Computed values

| Formula | Space group | Theory | Remark | Hole mass (harmonic mean over directions) [m_e] |
|---|---|---|---|---|
| Ba₂Mg₂AsSbF₂ | P4mm | r²SCAN | doubtful | 0.521 |
| Na2ScSbSe2S2 | P2/m | optPBE-vdW | - | 0.391 |